First-principles data

Crystal; Case; Method; Remark; Result
the reaction Rh(hfac)(CO)2* → Rh(hfac)(CO)* + CO* on Rh(111) precovered with 7.6 H per nm²; 1.57 nm² cell, hfac: hexafluoroacetylacetonate; r²SCAN+rVV10//rev-vdW-DF2; "the same calculation in rev-vdW-DF2 missed its lab check on clean surfaces' barriers; the barrier may be too high, as the path starts above the reactants' lowest state; the slab's lower magnetic state isn't used"; "reaction barrier measured from the adsorbed reactant 0.29 eV; ETS − E(gas-phase reactant) -3.61 eV; coverage-induced shift of the transition-state energy from its clean-surface value, both relative to the gas phase 0.21 eV"
reaction Ir(cod)(Cp)* → Ir(cyclo[CCHCHCHCH])(cod)* + H* on Ir(211); cod: 1,5-cyclooctadiene; optB88-vdW//rev-vdW-DF2; "the same calculation in rev-vdW-DF2 missed its lab check; an adsorbate's ring lies on the surface, and has nearly left its metal; the barrier may be far too high, as the path may not begin at the reactant's lowest pose; DFT didn't follow the whole path"; reaction barrier measured from the adsorbed reactant 1.31 eV
the reaction CH3CH2OH* → CH3CH2O* + H* on Mo(110) precovered with 10.7 O per nm²; 1.12 nm² cell; r²SCAN+rVV10//rev-vdW-DF2; "the same calculation in rev-vdW-DF2 missed its lab check on clean surfaces' barriers; the layer has a lower arrangement that the search missed"; "reaction barrier measured from the adsorbed reactant 0.76 eV; coverage-induced shift of the transition-state energy from its clean-surface value, both relative to the gas phase 0.25 eV"
acac release from adsorbed SiHOC(CH3)(CHC(CH3)(O)) to give adsorbed acac and adsorbed SiH on Sc/Si-terminated ScSi(010) (axes c < a < b); acac: acetylacetonate; RPBE//rev-vdW-DF2; -; reaction barrier measured from the adsorbed reactant 0.30 eV